DFT results

compound, system, functional, remark, result
Al(CH3CH(CH2)CH3)2(hfac) adsorbed on Al-terminated θ-CuAl2(001), hfac: hexafluoroacetylacetonate, rev-vdW-DF2, -, minimum adsorbate–surface O–Al distance 1.93 Å; minimum adsorbate–surface C–Al distance 2.22 Å; longest Al-C bond length in the adsorbate 1.99 Å; d_max(C-C) within the adsorbate 1.54 Å; longest Al-O bond length in the adsorbate 1.93 Å; longest O-C bond length in the adsorbate 1.46 Å
"2,2,6,6-tetramethyl-3,5-heptanedione (enol) adsorbed on amorphous Al2O3 with 7.2 OH per nm²", "coverage 0.45 per nm², intact", r2SCAN+rVV10, "one small patch, and a learned potential made the glass; the surface is metastable, as it has a lower form", "shortest O-Al bond length between adsorbate and surface 1.89 Å; shortest hydrogen bond (O-H···O), adsorbate H to acceptor 1.74 Å; largest change in O-H bond length on adsorption -0.033 Å; largest adsorption-induced change in C-C bond length -0.014 Å; largest change in C-O bond length on adsorption 0.011 Å"
CH3COOH adsorbed on clean NiAl(110), "coverage 1.08 per nm², intact", rev-vdW-DF2, "at best metastable, as a reacted form is lower in r2SCAN+rVV10", shortest O-Al bond length between adsorbate and surface 1.95 Å
SiO adsorbed on an aluminum-terminated γ-TiAl(110) slab, -, rev-vdW-DF2, "some starts fell apart, so it may be short-lived", minimum adsorbate–surface O–Al distance 1.88 Å; minimum adsorbate–surface O–Ti distance 2.11 Å; minimum adsorbate–surface Si–Al distance 2.53 Å; minimum adsorbate–surface Si–Ti distance 2.64 Å; O–Si bond distance in the adsorbate 1.90 Å
OH adsorbed on Al-terminated RuAl(100) precovered with 20.5 O per nm², 1.07 nm² cell, rev-vdW-DF2, "the surface itself rearranges; the layer rearranges into a higher form than its reference, and a lower one may exist; an adsorbed state may be short-lived; the layer has a lower arrangement that the search missed; may include a further rebuilding of the surface", minimum adsorbate–surface O–Al distance 1.78 Å; O–H bond distance in the adsorbate 1.07 Å
atomic oxygen adsorbed on the clean (111) facet of Al, coverage 0.91 per nm², r2SCAN+rVV10, -, shortest O-Al bond length between adsorbate and surface 1.84 Å
SiO adsorbed on the Al-terminated Al3Ti(110) surface, -, rev-vdW-DF2, "some starts fell apart, so it may be short-lived", minimum adsorbate–surface O–Al distance 1.91 Å; minimum adsorbate–surface O–Ti distance 2.30 Å; minimum adsorbate–surface Si–Al distance 2.55 Å; minimum adsorbate–surface Si–Ti distance 2.77 Å; O–Si bond distance in the adsorbate 1.85 Å
EtOH adsorbed on bare AlN(10-10), "coverage 1.08 per nm², intact", r2SCAN+rVV10, "at best metastable, as a reacted form is lower in r2SCAN+rVV10", shortest O-Al bond length between adsorbate and surface 1.90 Å; largest change in C-O bond length on adsorption 0.037 Å; largest change in O-H bond length on adsorption 0.013 Å
COOH adsorbed on Al/Ir-terminated IrAl(110), -, rev-vdW-DF2, -, minimum adsorbate–surface O–Al distance 1.90 Å; minimum adsorbate–surface C–Ir distance 2.02 Å; minimum adsorbate–surface C–Al distance 2.50 Å; longest O-C bond length in the adsorbate 1.33 Å; O–H bond distance in the adsorbate 0.98 Å